DFT results

Compound  Symmetry  Case  Method  Remark  Result
InBAsSb  No. 123  -  SCAN  -  density of electronic states g(E) within roughly 0.2 eV on either side of the Fermi level 0.446 states/eV per atom; average Fermi velocity 10.37 10⁵ m/s
TiMoCN  No. 160  lattice fixed to that of ZrMoCN  GGA-PBEsol  -  density of electronic states g(E) within roughly 0.2 eV on either side of the Fermi level 0.448 states/eV per atom; average Fermi velocity 4.438 10⁵ m/s
PbSiGe2  Pmm2  -  LDA  -  density of electronic states g(E) within roughly 0.2 eV on either side of the Fermi level 0.124 states/eV per atom
NdPt2SiGe  No. 107  -  optB88-vdW+U+SOC  -  density of electronic states g(E) within roughly 0.2 eV on either side of the Fermi level 0.645 states/eV per atom; maximum atom-resolved spin moment 2.829 μ_B; magnitude of the largest atomic orbital magnetic moment 0.690 μ_B
PuRh3  No. 221  (110) biaxial strain, ε∥ = +3%, ε⊥ = 0  HSE  doubtful: the cells may be in different spin or electronic states, so their differences needn't come from the stated change  density of electronic states g(E) within roughly 0.2 eV on either side of the Fermi level 1.008 states/eV per atom; average Fermi velocity 3.378 10⁵ m/s
TaPt2S2Se4  No. 156  uniaxial strain ∥ [11-20]: +2%, transverse dimensions constant  rev-vdW-DF2  -  density of electronic states g(E) within roughly 0.2 eV on either side of the Fermi level 0.293 states/eV per atom; E_strain 3.605 meV/atom; longitudinal stress in uniaxial tension (+) or compression (−) 2.743 GPa
Ag2CuSiS2Se2  No. 5  -  PBEsol+D3(BJ)  -  density of electronic states g(E) within roughly 0.2 eV on either side of the Fermi level 0.658 states/eV per atom
SnGe2Pb2  No. 44  -  LAK  -  density of electronic states g(E) within roughly 0.2 eV on either side of the Fermi level 0.164 states/eV per atom
Cd3Sn2Se2Te3  C2/m  -0.75% biaxial strain in the (001) plane  r²SCAN  -  density of electronic states g(E) within roughly 0.2 eV on either side of the Fermi level 0.085 states/eV per atom; E_strain 0.791 meV/atom; mean in-plane stress (negative in compression) -0.607 GPa
TiHf2TaSi4  No. 47  uniaxially strained by +0.75% along [100]  r²SCAN  -  density of electronic states g(E) within roughly 0.2 eV on either side of the Fermi level 0.487 states/eV per atom; E_strain 0.446 meV/atom; longitudinal stress in uniaxial tension (+) or compression (−) 1.234 GPa
CoNi3Ge2  No. 99  lattice fixed to that of PtNi3Ge2  WC  -  density of electronic states g(E) within roughly 0.2 eV on either side of the Fermi level 0.765 states/eV per atom; spin polarisation of the electronic states near the Fermi level -38.04 %; maximum atom-resolved spin moment 0.464 μ_B
Mn2FeSi  No. 216  -  WC  doubtful  density of electronic states g(E) within roughly 0.2 eV on either side of the Fermi level 0.386 states/eV per atom; average Fermi velocity 1.568 10⁵ m/s; spin polarisation of the electronic states near the Fermi level 61.38 %; maximum atom-resolved spin moment 2.203 μ_B
SnPbAs2  No. 160  under +2.4% shear between [11-20] and [1-100]  HSE12  -  density of electronic states g(E) within roughly 0.2 eV on either side of the Fermi level 0.356 states/eV per atom; average Fermi velocity 8.723 10⁵ m/s
Y4ScP5  No. 87  -  r²SCAN  -  density of electronic states g(E) within roughly 0.2 eV on either side of the Fermi level 0.080 states/eV per atom
Sc4ZrAu  P4/mmm  -  HSE  -  density of electronic states g(E) within roughly 0.2 eV on either side of the Fermi level 0.848 states/eV per atom; G_VRH 38.19 GPa; polycrystalline Young's modulus (Hill) 96.59 GPa; stiffness matrix element C11 124.9 GPa; stiffness matrix element C12 21.55 GPa; stiffness matrix element C13 52.91 GPa
MgSc2TiO  No. 123  -  GGA-PBEsol  -  density of electronic states g(E) within roughly 0.2 eV on either side of the Fermi level 0.696 states/eV per atom
Hf4WCN4  I4mm  -  r²SCAN  -  density of electronic states g(E) within roughly 0.2 eV on either side of the Fermi level 0.335 states/eV per atom
NiAs-type PtSn  -  -  HSE  -  density of electronic states g(E) within roughly 0.2 eV on either side of the Fermi level 0.294 states/eV per atom; average Fermi velocity 12.41 10⁵ m/s
Ca2TaO3  Immm  at 8 GPa  GGA-PBEsol  -  density of electronic states g(E) within roughly 0.2 eV on either side of the Fermi level 0.357 states/eV per atom
Pd4Cu5  C2/m  on the lattice of Pd4Ag5  GGA-PBEsol  -  density of electronic states g(E) within roughly 0.2 eV on either side of the Fermi level 0.463 states/eV per atom
Pt6In  No. 148  -  WC  -  density of electronic states g(E) within roughly 0.2 eV on either side of the Fermi level 0.852 states/eV per atom
Ag8Ge  No. 139  -  SOGGA11  doubtful  density of electronic states g(E) within roughly 0.2 eV on either side of the Fermi level 0.271 states/eV per atom
Sc6CoNi  No. 47  uniaxially strained by -2.4% along [010]  GGA-PBEsol  -  density of electronic states g(E) within roughly 0.2 eV on either side of the Fermi level 1.489 states/eV per atom; spin polarisation of the electronic states near the Fermi level 1.15 %; maximum atom-resolved spin moment 0.053 μ_B; E_strain 3.216 meV/atom; longitudinal stress in uniaxial tension (+) or compression (−) -1.996 GPa
Rh4InAl3  P4/mmm  -  AM05  -  density of electronic states g(E) within roughly 0.2 eV on either side of the Fermi level 0.348 states/eV per atom